W-doped Zn2SnO4 (P4122), 6.25% W_Zn, 1.5×10²¹ cm⁻³, neutral dopants periodically arranged on sites of symmetry 2 with 6-fold oxygen coordination, undoped lattice constants from r2SCAN, SOC omitted
functional: LAK on r2SCAN geometries
remark: not checked against measurements; one dopant per cell can't show mixed charge states
free electrons per dopant: 1

Zr-doped α-Ga2O3 (R-3c) with 6.25% of the Ga sites substituted (2.6×10²¹ cm⁻³), periodic dopants in charge state q = 0, undoped lattice parameters from r2SCAN, w/o SOC
functional: r²SCAN
remark: not checked against measurements; one dopant per cell can't show mixed charge states
free electrons per dopant: 1

InGaZnO4:Re (R3m, 11.1% substitution on the In site, [Re] = 1.4×10²¹ cm⁻³), Ga/Zn layer-ordered crystal, periodic neutral dopants, pristine r2SCAN cell, no SOC
functional: r²SCAN
remark: not checked against measurements; one dopant per cell can't show mixed charge states
free electrons per dopant: 1

InN (space group P6_3mc) doped with 8.9×10²⁰ cm⁻³ of Sn replacing 2.78% of the In atoms, periodic dopants in charge state q = 0, undoped lattice parameters from r2SCAN, w/o SOC
functional: r²SCAN
remark: not checked against measurements
free electrons per dopant: 1

ZnO (space group P6_3mc) doped with 5.9×10²⁰ cm⁻³ of Sc replacing 1.39% of the Zn atoms, periodic dopants in charge state q = 0, undoped lattice parameters from r2SCAN, w/o SOC
functional: r²SCAN
remark: not checked against measurements
free electrons per dopant: 1

BAs (F-43m) with Se on 1.56% of the As sites (5.7×10²⁰ cm⁻³), periodic array of neutral dopants, at the undoped r2SCAN lattice, no spin-orbit coupling
functional: r²SCAN
remark: not checked against measurements
free electrons per dopant: 1

GaSb (F-43m) with Si on 6.25% of the Ga sites (1.1×10²¹ cm⁻³), periodic array of neutral dopants, at the undoped r2SCAN+rVV10 lattice, no spin-orbit coupling
functional: HSE06 on r2SCAN geometries
remark: not checked against measurements
free electrons per dopant: 1
calculated host bandgap before doping: 0.838 eV

hexagonal wurtzite CdSe (P6₃mc) containing 2.4×10²⁰ Al per cm³ on Cd sites, 1.39% of them, regular array of uncharged dopant atoms, r2SCAN+rVV10-optimized cell of the undoped host, spin-orbit effects omitted
functional: r²SCAN
remark: not checked against measurements
free electrons per dopant: 1

In-doped wurtzite CdS (P6₃mc) with 6.25% of the Cd sites replaced by In (1.2×10²¹ cm⁻³), regular array of uncharged dopant atoms, r2SCAN+rVV10-optimized cell of the undoped host, spin-orbit effects omitted
functional: LAK on r2SCAN geometries
remark: not checked against measurements; one dopant per cell can't show mixed charge states
free electrons per dopant: 1

H-doped cubic SrTiO3 (Pm-3m) with 4.17% of the O sites substituted (2.1×10²¹ cm⁻³), periodic dopants in charge state q = 0, undoped lattice parameters from r2SCAN, w/o SOC
functional: LAK on r2SCAN geometries
remark: not checked against measurements
free electrons per dopant: 1

S-doped InSb (F-43m, 4.5×10²⁰ cm⁻³, 3.12% of Sb sites substituted), regular array of uncharged dopant atoms, r2SCAN+rVV10-optimized cell of the undoped host, spin-orbit effects omitted
functional: HSE06 on r2SCAN geometries
remark: not checked against measurements
free electrons per dopant: 1
calculated host bandgap before doping: 0.317 eV

Ga-doped wurtzite CdS (P6₃mc) with 6.25% of the Cd sites replaced by Ga (1.2×10²¹ cm⁻³), regular array of uncharged dopant atoms, r2SCAN+rVV10-optimized cell of the undoped host, spin-orbit effects omitted
functional: LAK on r2SCAN geometries
remark: not checked against measurements
free electrons per dopant: 1